Computed values

formula  symmetry  functional  remark  bulk over shear modulus  longitudinal sound speed [km/s]  transverse sound speed [km/s]  mean sound speed [km/s]  Debye temperature [K]  minimum lattice thermal conductivity [W/(m K)]
Hf₃NiPd₂GaAl₂  Amm2  DFT (r2SCAN)  metallic, and in good metals electrons carry most of the heat  2.05  5.01  2.72  3.04  355  0.89